Calculated properties

crystal & space group & case & theory & remark & result \\
\hline
4H-carborundum & - & S at the Si position (SSi), k configuration on the Si sublattice, M(q = +2) = 0 μ_B, M(q = +1) = 1 μ_B & DD-r2SCAN & the same atoms are lower as another defect; the carrier changes its orbital on the way; from an extrapolated curve; such barriers missed their lab check, and real ones can be far lower & classical capture barrier from the configuration-coordinate curves (electron capture at charge +2) 0.06 eV \\
monoclinic hafnium(IV) oxide & - & missing Hf atom (VHf), spin-polarized, total moment 1 μB at charge state -1 and 0 μB at charge state -2, not the lowest-energy structure but a metastable one at charge state -2 & DFT-r2SCAN & one charge is never the lowest (negative U); one vibration describes it poorly; such barriers missed their lab check, and real ones can be far lower & classical capture barrier from the configuration-coordinate curves (electron capture at charge -1) 0.43 eV \\
diamond-cubic Ge & Fd-3m & O on Ge's site, net spin 0 μB at charge 0 and 1 μB at charge -1 & DD-r2SCAN & it has rearranged away from the named sites; from an extrapolated curve; such barriers missed their lab check, and real ones can be far lower & classical capture barrier from the configuration-coordinate curves (electron capture at charge 0) 0.38 eV; classical capture barrier from the configuration-coordinate curves (hole capture at charge -1) 0.09 eV \\
monoclinic gallium sesquioxide & - & N interstitial (N_i), spin-polarized, total moment 1 μB at charge state 0 and 0 μB at charge state -1, not the lowest-energy structure but a metastable one at charge state -1 & DFT-HSE06 & the host also self-traps holes; such barriers missed their lab check, and real ones can be far lower & classical capture barrier from the configuration-coordinate curves (hole capture at charge -1) 1.56 eV; Marcus capture barrier (hole capture at charge -1) 1.03 eV \\
wurtzite GaN & P63mc & Mn on Ga's site next to a vacancy of Ga, net spin 2 μB at charge -1 and 3 μB at charge -2 & DD-r2SCAN & the spin is unsure; may be a broken-symmetry spin state; from an extrapolated curve; such barriers missed their lab check, and real ones can be far lower & classical capture barrier from the configuration-coordinate curves (electron capture at charge -1) 0.32 eV; classical capture barrier from the configuration-coordinate curves (hole capture at charge -2) 1.29 eV \\
monoclinic ZrO2 & P21/c & Ru on Zr's site, net spin 3 μB at charge +1 and 2 μB at charge 0 & DFT-HSE06 & from an extrapolated curve; such barriers missed their lab check, and real ones can be far lower & classical capture barrier from the configuration-coordinate curves (electron capture at charge +1) 2.07 eV \\
hafnium(IV) silicate & I41/amd & missing O atom (VO), total magnetic moment 0 μB for q = 0 and 1 μB for q = -1 & DFT-HSE06 & one charge is never the lowest (negative U); the carrier changes its orbital on the way; from an extrapolated curve; such barriers missed their lab check, and real ones can be far lower & classical capture barrier from the configuration-coordinate curves (electron capture at charge 0) 0.06 eV \\
c-elemental silicon & - & Fe at a substitutional site (FeSi), total magnetic moment 4 μB for q = 0 and 5 μB for q = -1 & DFT-HSE06 & the spin is unsure; the carrier changes its orbital on the way; from an extrapolated curve; such barriers missed their lab check, and real ones can be far lower & classical capture barrier from the configuration-coordinate curves (hole capture at charge -1) 0.32 eV \\
bixbyite In2O3 & Ia-3 & Mo on In's site, on the In site with 6 O neighbours at a mean 2.19 Å, net spin 1 μB at charge +2 and 2 μB at charge +1, in a metastable form at charge +2 & DD-r2SCAN & the host also self-traps holes; from an extrapolated curve; such barriers missed their lab check, and real ones can be far lower & classical capture barrier from the configuration-coordinate curves (hole capture at charge +1) 0.62 eV \\
zinc-blende GaAs & F-43m & Pt on Ga's site, net spin 2 μB at charge +1 and 3 μB at charge 0 & DD-r2SCAN & the spin is unsure; from an extrapolated curve; such barriers missed their lab check, and real ones can be far lower & classical capture barrier from the configuration-coordinate curves (hole capture at charge 0) 0.09 eV \\
hexagonal lanthanum sesquioxide & - & missing La atom (VLa), spin-polarized, total moment 1 μB at charge state 0 and 0 μB at charge state -1, not the lowest-energy structure but a metastable one at charge state -1 & DFT-r2SCAN & the same atoms are lower as another defect; such barriers missed their lab check, and real ones can be far lower & classical capture barrier from the configuration-coordinate curves (electron capture at charge 0) 1.19 eV \\
zinc-blende Si0.5Ge0.5 & - & Tc at the Si position (TcSi), atomically ordered alloy, net magnetization 1 μB/cell (q = 0), 0 μB/cell (q = -1) & DFT-r2SCAN & from an extrapolated curve; such barriers missed their lab check, and real ones can be far lower & classical capture barrier from the configuration-coordinate curves (hole capture at charge -1) 0.18 eV \\
α-quartz SiO2 & P3221 & interstitial H, net spin 1 μB at charge 0 and 0 μB at charge -1 & DFT-r2SCAN & one charge is never the lowest (negative U); such barriers missed their lab check, and real ones can be far lower & classical capture barrier from the configuration-coordinate curves (electron capture at charge 0) 0.01 eV; Marcus capture barrier (electron capture at charge 0) 0.01 eV; Marcus capture barrier (hole capture at charge -1) 0.18 eV \\
indium gallium zinc oxide & P2/m & W at the Ga position (WGa), cation-ordered cell, M = 0 μB at charge +3, M = 1 μB at charge +2 & HISS & from an extrapolated curve; such barriers missed their lab check, and real ones can be far lower & classical capture barrier from the configuration-coordinate curves (electron capture at charge +3) 0.01 eV \\
beta-trisilicon tetranitride & - & N-on-Si antisite (NSi), spin-polarized, total moment 0 μB at charge state -3 and 1 μB at charge state -4, not the lowest-energy structure but a metastable one at charge state -3 & DFT-r2SCAN & a lower electronic state was found; one charge is never the lowest (negative U); the same atoms are lower as another defect; an unsure charge correction; one vibration describes it poorly; such barriers missed their lab check, and real ones can be far lower & classical capture barrier from the configuration-coordinate curves (electron capture at charge -3) 0.25 eV \\
B4 zinc monoxide & - & vacancy–H defect pair (V_O–H_i), spin-polarized, total moment 1 μB at charge state +2 and 0 μB at charge state +1, not the lowest-energy structure but a metastable one at charge state +1 & HISS & one charge is never the lowest (negative U); the pair isn't bound at some charges; such barriers missed their lab check, and real ones can be far lower & classical capture barrier from the configuration-coordinate curves (electron capture at charge +2) 0.18 eV; Marcus capture barrier (electron capture at charge +2) 0.10 eV; classical capture barrier from the configuration-coordinate curves (hole capture at charge +1) 0.01 eV; Marcus capture barrier (hole capture at charge +1) 0.01 eV \\
wurtzite AlN & P63mc & Y on Al's site next to a vacancy of Al, net spin 2 μB at charge -1 and 1 μB at charge -2, in a metastable form at charge -1 & HISS & from an extrapolated curve; such barriers missed their lab check, and real ones can be far lower & classical capture barrier from the configuration-coordinate curves (hole capture at charge -2) 1.11 eV \\
cubic indium monophosphide & F-43m & Si at the P position (SiP), total magnetic moment 1 μB for q = 0 and 0 μB for q = -1 & DFT-r2SCAN & depends on the cell's size; from an extrapolated curve; such barriers missed their lab check, and real ones can be far lower & classical capture barrier from the configuration-coordinate curves (hole capture at charge -1) 0.02 eV \\
ordered Hf0.5Zr0.5O2 & Pc & Co at the Hf position (CoHf), total magnetic moment 3 μB for q = -2 and 2 μB for q = -3 & HISS & a lower electronic state was found; such barriers missed their lab check, and real ones can be far lower & classical capture barrier from the configuration-coordinate curves (electron capture at charge -2) 0.19 eV; Marcus capture barrier (electron capture at charge -2) 0.19 eV \\